Simulation summary

* α-cristobalite SiO2(101) with a single-silanol density of 4.9 nm⁻², band of the bend of OH bonded to Hf and Si (mixed with the Si-O stretch of OH bonded to Si; bend of OH bonded to Si; 2 modes per cell) at the reacting site before the step Hf-O-H* + Zr(NMe2)4 → Hf-O-Zr(NMe2)3* + HNMe2 (earlier: HfCl4 binds at O-H and loses Cl as HCl, then H2O replaces the grafted group's Cl with OH, releasing HCl (three times)), 1.6 nm² cell: DFT-PBEsol (remark: not checked against measurements; rough, from few k-points) integrated IR absorption intensity per cell, summed over both in-plane polarisations 430 km/mol
* bare Ru(0001), band of the rock of CH3 bonded to Al (2 modes per cell) at the reacting site before the step AlMe2* → AlMe* + Me* (earlier: AlMe3 monomer dissociates at its bond to Me), 1.0 nm² cell: DFT-PBEsol (remark: not checked against measurements; one Me had left the Al atom beforehand, which the equation doesn't show; other bonds also changed, which the equation doesn't show) IR intensity per cell with the field normal to the surface 0.0 km/mol
* amorphous InGaZnO4 with 6.9 OH per nm², band of the Si-C stretch of CH3 bonded to Si (mixed with the rock of CH3 bonded to Si; 2 modes per cell) at the reacting site after the step O-H* + O-SiMe2(NMe2)* → (O)2SiMe2* + HNMe2 (earlier: SiMe2(NMe2)2 binds at O-H and loses NMe2 as HNMe2), 1.2 nm² cell: DFT-PBEsol (remark: not checked against measurements; one small patch, and a learned potential made the glass; the product may have lower forms) IR intensity per cell with the field normal to the surface 2.3 km/mol
* clean Mo(110), band of the C-C stretch of CH bonded to two C and Mo (mixed with the bend of CH bonded to two C and Mo; bend of CH bonded to two C and two Mo; the 3rd highest in wavenumber of 3 such; one mode per cell) at the reacting site after the step aniline → NHPh* + H* (aniline dissociates at a bond to H), 1.1 nm² cell: rev-vdW-DF2 (remark: not checked against measurements; the product may have lower forms) IR intensity per cell with the field normal to the surface 0.8 km/mol
* hydroxylated monoclinic HfO2(-111) with terminal and bridging OH densities of 2.3 and 2.3 nm⁻² respectively, band of the antisymmetric C-H stretch of CH2 bonded to two C (mixed with the antisymmetric C-H stretch of CH2 bonded to C and Si; one mode per cell) at the reacting site after the step O-H* + Si(nPr)Cl3 → O-Si(nPr)Cl2* + HCl, 1.3 nm² cell: rev-vdW-DF2 (remark: not checked against measurements; the product may have lower forms) IR intensity per cell with the field normal to the surface 0.4 km/mol
* (2×1)-reconstructed Si(100) surface with each dimer capped by one NH2 and one H and all NH2 on the same side of the row, band of the umbrella of CH3 bonded to N (3 modes per cell) at the reacting site after the step N-H* + Hf(NEtMe)4 → N-Hf(NEtMe)3* + HNEtMe, 1.2 nm² cell: DFT-PBEsol (remark: not checked against measurements; the product may have lower forms; rough, from few k-points) integrated IR absorption intensity per cell, summed over both in-plane polarisations 14 km/mol
* clean Ir(111), band of the scissor of CH2 bonded to C and Ir (one mode per cell) at the reacting site after the step ZnEt2 → ZnEt* + Et*, 1.0 nm² cell: rev-vdW-DF2 (remark: not checked against measurements; the product may have lower forms) IR intensity per cell with the field normal to the surface 0.1 km/mol
* β-Si3N4(0001) covered with NH2 (6.0 nm⁻²) and NH (6.0 nm⁻²), band of the umbrella of CH3 bonded to N (4 modes per cell) at the reacting site before the step N-Hf(NH2)(NMe2)2* + NH3 → N-Hf(NH2)2(NMe2)* + HNMe2 (earlier: Hf(NMe2)4 binds at N-H and loses NMe2 as HNMe2, then NH3 replaces the grafted group's NMe2 with NH2, releasing HNMe2), 1.5 nm² cell: r2SCAN+rVV10 (remark: not checked against measurements) IR intensity per cell with the field normal to the surface 2.1 km/mol